DFT results

* CaLa2Rh4Sn3 in P-4m2: r²SCAN ε2 at 3 eV excluding the intraband (Drude) term 11, ε2 at 5 eV excluding the intraband (Drude) term 5.6
* Ti6NiTe2 in P-62m: r²SCAN ε2 at 3 eV excluding the intraband (Drude) term 19, ε2 at 5 eV excluding the intraband (Drude) term 9.2